Simulation summary

| compound | symmetry | case | method | remark | eigenvalue of A(³¹P) closest to zero [MHz] | median-magnitude eigenvalue of A(³¹P) [MHz] | strongest principal phosphorus-31 hyperfine coupling [MHz] |
|---|---|---|---|---|---|---|---|
| zinc-blende gallium phosphide | - | P on the Ga site, charge -1, spin 1/2, about C3v symmetry, nucleus: P with 3 Ga at 2.32 Å, 3.2 Å from the atom with the most spin | HSE | the isotropic part lacks core polarization | 24.6 | 24.6 | 38.0 |
| zinc-blende indium phosphide | No. 216 | N at the P position neighboring O at the P position, charge 0, spin 1/2, about Cs symmetry, nucleus: P with 4 In at 2.56 Å, 6.55 Å from the atom with the most spin, mean of 2 alike | HSE | the isotropic part lacks core polarization | 31.5 | 32.1 | 43.0 |